Calculated properties

Crystal; Space group; Functional; Result
YBCl; Cmcm; r2SCAN+rVV10; E_f -1.33 eV per atom
InCd2Li3S4; P-3m1; a calculation of effective masses (r2SCAN on HSE06's structure, without spin-orbit coupling); "r2SCAN-calculated average m_h* 0.71 m_e; electron effective mass for density of states calculations 1.58 m_e; electron effective mass in the lightest direction 0.61 m_e; heaviest principal electron mass 1.21 m_e; vertical energy gap from the conduction band edge to the next band up 1.62 eV; valence-band DOS effective mass 1.84 m_e"